Calculated properties

With DFT (PBEsol), we obtain for fluorine grain boundary diffusion in fcc iridium at the Σ9 (221)[1-10] symmetric tilt GB (remark: the same calculation in r2SCAN missed its lab check) a relative energy of substitutional F, referenced to the most stable F state there of 0.00 eV, an energy of the F_Ir–v_Ir pair above the most favourable F configuration there of 1.25 eV and a ΔE(F_i) relative to the most stable F state there of 1.14 eV.

With RPBE, we obtain for F diffusion along the coincidence interface of Ru(0001) with Si-terminated 3C-SiC(111) (near-coincidence 4:3 cell, rotated through 30°, SiC layer under 1.4% and 1.4% in-plane strain) (remark: the same calculation in r2SCAN missed its lab check; an idealized interface) a relative energy of substitutional F, referenced to the most stable F state there of 0.00 eV and a ΔE(F_i) relative to the most stable F state there of 0.98 eV.

With RPBE, we obtain for boundary diffusion of F along the commensurate (coincidence) Rh(111)/3C-SiC(111) interface, Si termination (near-coincidence 4:3 cell, rotated through 30°, SiC layer under 0.7% and 0.7% in-plane strain) (remark: the same calculation in r2SCAN missed its lab check; an idealized interface) a relative energy of substitutional F, referenced to the most stable F state there of 0.00 eV, an energy of the F_Rh–v_Rh pair above the most favourable F configuration there of 0.22 eV and a ΔE(F_i) relative to the most stable F state there of 1.33 eV.

With RPBE, we obtain for F diffusion along the (10-11)[1-210] symmetric tilt grain boundary in hcp Ru (remark: the same calculation in r2SCAN missed its lab check) a relative energy of substitutional F, referenced to the most stable F state there of 0.00 eV, an energy of the F_Ru–v_Ru pair above the most favourable F configuration there of 0.68 eV and a ΔE(F_i) relative to the most stable F state there of 0.85 eV.